Computed values

* cubic ThIrSb (F-43m): r²SCAN formation energy -1.05 eV per atom
* orthorhombic KHfF<sub>5</sub> (Cmcm): r²SCAN formation energy -3.84 eV per atom
* orthorhombic Mg(ClO<sub>2</sub>)<sub>2</sub> (Ccce): r²SCAN+rVV10 formation energy -0.73 eV per atom
* tetragonal Mg<sub>3</sub>Rh<sub>2</sub>Hg (P4/mmm): r²SCAN formation energy -0.42 eV per atom